With r2SCAN+rVV10, we obtain for Sc2GeTe (R-3m, no. 166) a density of 5.21 g/cm³, an energy above competing phases of 20 meV/atom, a cohesive energy of 4.95 eV/atom and a states at Fermi level of 0.14 per eV per atom.